Benchmark for KH2AsO4 (I-42d)

### Density
| source | value | notes |
|---|---|---|
| DFT (r2SCAN) | 2.92 g/cm³ | calculated |
| hybrid DFT (HSE06) | 2.83 g/cm³ | calculated |
| measured | 2.867 g/cm³ | tetragonal |
| measured | 2.868 g/cm³ | tetragonal |
| measured | 2.87 g/cm³ | single crystal |
| measured | 2.872 g/cm³ | calculated (theoretical) crystal density |

### Formation energy
| source | value | notes |
|---|---|---|
| hybrid DFT (HSE06) | -1.401 eV/atom | calculated |
| DFT (r2SCAN) | -1.46 eV/atom | calculated |
| measured | -271.2 kcal/mol, or -1.47 eV/atom | formation enthalpy, 298 K |
| measured | -1180.7 kJ/mol, or -1.5296 eV/atom | formation enthalpy, 298 K |